DFT results

HSE06 gives In₅N₃P₂ [R3m, rhombohedral] a formation energy per atom of 0.1 eV per atom.
PET-OMat-S (machine-learned potential) predicts that InGa₃Sb₃As [P3m1, trigonal] has a formation energy per atom of -0.1 eV per atom.
r2SCAN gives AgAlSe2 [P42/m] a relative total energy (P4̄m2 phase taken as zero) of 31.95 meV per atom.
PET-MAD-S 1.6 (machine-learned potential) gives InGa4P2Bi3 [R3m] a formation energy per atom of -0.1 eV per atom.
MACE-MPA-0 (machine-learned potential) predicts that CdSnGeO₅ [C2/c, monoclinic] (remark: without LO-TO splitting) has a maximum zone-center phonon frequency (no LO-TO splitting) of 772 1/cm.
optB88-vdW predicts that PdPbF₆ [R3̄, rhombohedral] has a harmonic mean of the directional hole effective masses of 2.231 mₑ.
r2SCAN predicts that Ti₅Ag [Cmmm, orthorhombic] has a calculated energy gap of 0.0 eV.
MS-PBEl predicts that Na₃H₂At [I4/mmm, tetragonal] (+1% (001) biaxial strain) has a mean atomic volume of 23 Å3/atom.